Computed values

ScHf3Si4 (Pm) by r2SCAN+rVV10 -> highest zero-field quadrupole resonance frequency of scandium-45 0.59 MHz
LaScSi (I4/mmm) by r2SCAN+rVV10 -> highest zero-field quadrupole resonance frequency of scandium-45 2.28 MHz
ScNiSn (Pnma) by r2SCAN+rVV10 -> highest zero-field quadrupole resonance frequency of scandium-45 0.93 MHz